First-principles data

Task: estimate the PET-OMAD-S (machine-learned potential) result for the (101) surface of YTi2Ga4 (space group I4/mmm) (12.5 Å film).
Answer: surface energy 1.37 J m-2

Q: What does DFT (PBE) give for the (11-20) VN surface (space group P6_3/mmc) (d_slab = 6.9 Å)?
A: The average distance from each atom to its closest neighbor is 1.959 angstrom, the z_max − z_min of the slab's atomic positions is 5.409 angstrom and the minimum nearest-neighbour distance is 1.891 angstrom.

Q: What does r2SCAN meta-GGA give for WCr2Si6 (space group C222)?
A: The calculated max. energy gap near E_F is 0.388 eV and the calculated ε(lowest unoccupied) − ε(highest occupied) is 0.388 eV.

Task: estimate the GFN1-xTB (tight binding) result for neutral lithium in an interstitial position (Li_i) in sudovikovite (PtSe2) ((0001)-oriented, in-plane biaxial strain of +2.4%, supercell size 27 atoms) (remark: doubtful: it relaxed to a cell whose proportions differ from the given one's by over 8%).
Answer: electronic density of states near the Fermi level (within about 0.4 eV) 0.400 states/eV per atom